Calculated properties

- BaCd₂P₂O₈ [R3̄, rhombohedral]: r²SCAN electron effective mass m_n* (density of states) 0.50 m0, conduction-band effective DOS at 300 K 8.9e+18 per cm³, energy offset of the second conduction band from the first 3.09 eV, effective mass (holes) 3.0 m0, effective hole mass for density of states calculations 6.1 m0, N_v at 300 K 3.7e+20 per cm³